Simulation summary

crystal  case  method  remark  bond distance R(F–Hf) [Å]
fluorinated m-HfO2(-111) at a coverage of 18.3 F atoms nm⁻²  surface F atom (bonded to Hf; 0.5 Å below the adsorbate-free surface's top heavy atom) beside intact adsorbed EtSH, adsorption density 0.76 nm⁻²  r²SCAN+rVV10  the surface is metastable, as it has a lower form; a bond of the surface opens  1.91